First-principles data

+0.45%-strained GaP with magnesium doping of 1×10¹³ cm⁻³ / effective-mass theory with HSE06 parameters and dopant level, in ionisation statistics / freeze-out temperature: 51.2 K
+0.44% strained SiC with P doping of 1.2 × 10¹⁶ cm⁻³ / effective-mass theory with HSE06 parameters and dopant level, in ionisation statistics / freeze-out temperature: 114 K
GaAs with 2.2×10¹³ cm⁻³ Ge at +0.5% strain / effective-mass theory with HSE06 parameters and dopant level, in ionisation statistics / freeze-out temperature: 37.6 K